- InGdI (P-3m1): r2SCAN+rVV10 shifted to the HSE06 gap calculated absorption onset energy minus bandgap 0.29 eV, photon energy hν at the 10 per micron onset of direct absorption 1.18 eV, direct contribution to the absorption coefficient at 589 nm 47 per μm, photovoltaic efficiency limit of a 0.5 μm film from direct optical transitions 1.0 %
- RuBiO4 (Cmcm): DFT (r2SCAN) Ru-projected spin moment magnitude from a calculation with spin-orbit coupling 1.11 μB
- AlRhNb (P6_3/mmc): DFT (r2SCAN) ΔEf -0.69 eV/atom
- C16H14CoN8 (P21/c): hybrid DFT (HSE06) calculated band gap 3.64 eV
- BiGa2La8 (C2/m): DFT (r2SCAN) ε2^inter(3 eV) 11, ε2^inter(5 eV) 5.3
- W2P3O12 (P2_1/c): r2SCAN+U electron effective mass me* at 9° from the (001) normal 25 m_e, effective electron mass at 9° to the a direction 45 m_e, electron effective mass me* along the b direction 48 m_e
- Sn3Zn4CdSr2 (P-4m2): DFT (r2SCAN) plasma frequency ωp 4.15 eV, Fermi velocity vF (rms) 7.57 ×10⁵ m/s, electrical resistivity times electron MFP 23.4 ×10⁻¹⁶ Ω m², plasma frequency along the direction where it is lowest 1.93 eV, ωp,max 4.89 eV, resistivity scaling figure of merit ρλ for the best axis 17.3 ×10⁻¹⁶ Ω m²
- Pt6CoV2 (Fmmm): DFT (r2SCAN) modulus of rigidity (G) 98.2 GPa, modulus of elasticity 259 GPa, Poisson coefficient 0.32, density ρ 17.1 g/cm³, bulk modulus under hydrostatic loading 234 GPa, universal anisotropy index (5G_V/GR + KV/KR − 6) 0.55